At the HSE06 level, La₃AlO in Cmcm shows a density of states N(E) averaged over approximately EF ± 0.2 eV of 0.653 states/eV per atom.
According to HISS, Ti₂V₃C₄ in C2/m has a density of states N(E) averaged over approximately EF ± 0.2 eV of 0.306 states/eV per atom.
According to LDA, the CoWP₂ (11-20) surface in P6₃/mmc (6.5 Å slab) (remark: doubtful) has a density of states N(E) averaged over approximately EF ± 0.2 eV of 0.742 states/eV per atom.
According to PBEsol, the FeNi₄ (100) surface in C2/m (7.1 Å slab) has a density of states N(E) averaged over approximately EF ± 0.2 eV of 1.404 states/eV per atom, a spin polarization P close to the Fermi level of -75.85 % and a largest on-site spin moment of 2.744 Bohr magnetons.
According to r2SCAN+SOC, the La₂ZnSi (010) surface in P2₁/m (8.2 Å slab) has a density of states N(E) averaged over approximately EF ± 0.2 eV of 0.935 states/eV per atom.
At the HSE06 level, the (101) surface of Y5Ru4Ni in P4/mmm (13.2 Å film) shows a density of states N(E) averaged over approximately EF ± 0.2 eV of 0.390 states/eV per atom.
According to r2SCAN+SOC, HfWSi2C4 in P3m1 has a density of states N(E) averaged over approximately EF ± 0.2 eV of 0.292 states/eV per atom.
According to r2SCAN, LiSnS₂ in R-3m has a density of states N(E) averaged over approximately EF ± 0.2 eV of 0.354 states/eV per atom and a mean Fermi velocity ⟨vF⟩ of 4.916 10⁵ m/s.
According to vdW-DF2, AgSeO₃ in P2₁/m has a density of states N(E) averaged over approximately EF ± 0.2 eV of 0.686 states/eV per atom.
At the r2SCAN+D3(BJ)-ATM level, Nb₂Ir₂In in P4/mbm shows a density of states N(E) averaged over approximately EF ± 0.2 eV of 0.492 states/eV per atom.
At the TM level, B₄NP₂As in Cm shows a density of states N(E) averaged over approximately EF ± 0.2 eV of 0.058 states/eV per atom.
According to TM, the InGaTe (11-20) surface in P3m1 (10.4 Å slab) has a density of states N(E) averaged over approximately EF ± 0.2 eV of 0.306 states/eV per atom.